{"compound": "LaIrSn", "space_group": "P-62m, hexagonal", "system": "element: Ir", "method": "r²SCAN", "average screening contribution to the Ir 4f7/2 shift [eV]": 0.24}